Computed values

## amorphous InGaZnO4 of low density (4.75 g/cm³), O atom (bonded to 2 In and 1 Ga; 3.31 Å from the defect) at interstitial H (charge -1; as a hydroxyl; nearest metals In at 2.6 Å, Zn at 2.7 Å, In at 2.7 Å, Ga at 3.0 Å and Ga at 3.1 Å)
r2SCAN meta-GGA results
remark: such values missed their lab check; a learned potential made the glass; metals trap two of the electrons, and in HSE06 such forms are almost never as stable as charge +1
electric quadrupole coupling constant C_Q of the O-17 nucleus: 5.42 MHz
quadrupolar asymmetry parameter ηQ: 0.39